First-principles data

* AlN(10-10), initially unterminated, after 2.2 N/nm² were exchanged for 3 F each, surface area of 0.93 nm² per cell: HSE06//r2SCAN+rVV10 shift of the vacuum level from the unmodified surface (against the potential deep in the slab) 2.56 eV
* H-saturated Si(110) (one H bonded to each top Si atom) after 9.6 H per nm² has been adsorbed, surface area of 1.25 nm² per cell: RPBE//r2SCAN+rVV10 (remark: a rebuilt layer, which a real surface needn't reach; r2SCAN+rVV10 missed its lab check on level shifts) shift of the vacuum level from the unmodified surface (against the potential deep in the slab) 0.07 eV
* β-Si3N4(0001) (F: 6.0 nm⁻², NH: 6.0 nm⁻²) plus 0.7 adsorbed HF per nm², surface area of 1.50 nm² per cell: rev-vdW-DF2//r2SCAN+rVV10 shift of the vacuum level from the unmodified surface (against the potential deep in the slab) 0.09 eV
* hydroxylated monoclinic ZrO2(-111) with 4.5×10¹⁴ bridging OH/cm², after adsorbing 1.5×10¹⁴ HCl/cm², surface area of 1.33 nm² per cell: rev-vdW-DF2//r2SCAN+rVV10 (remark: a rebuilt layer, which a real surface needn't reach) shift of the vacuum level from the unmodified surface (against the potential deep in the slab) 0.45 eV
* F-containing a-SiO2 after O → 2 F exchange at 4.1 O/nm² (rearranged structure), surface area of 1.45 nm² per cell: r2SCAN+rVV10 (remark: a rebuilt layer, which a real surface needn't reach; one patch of a glass that a learned potential made) shift of the vacuum level from the unmodified surface (against the potential deep in the slab) 0.11 eV
* originally adsorbate-free amorphous HfO2 following an uptake of 10.0 HCl per nm², surface area of 1.20 nm² per cell: HSE06//r2SCAN+rVV10 (remark: a rebuilt layer, which a real surface needn't reach; one patch of a glass that a learned potential made) shift of the vacuum level from the unmodified surface (against the potential deep in the slab) 0.93 eV
* hydroxylated rutile SnO2(110), with 4.7 terminal OH and 4.7 bridging OH per nm², after replacing 0.8 OH per nm² by Cl, surface area of 1.29 nm² per cell: HSE06//r2SCAN+rVV10 (remark: sensitive to the slab's thickness) shift of the vacuum level from the unmodified surface (against the potential deep in the slab) 0.18 eV
* partially I-substituted Ge(111):H (one H per top Ge atom, 4.8 H nm⁻² exchanged for I), surface area of 1.25 nm² per cell: r2SCAN+rVV10 (remark: this method missed its lab check on level shifts) shift of the vacuum level from the unmodified surface (against the potential deep in the slab) 0.76 eV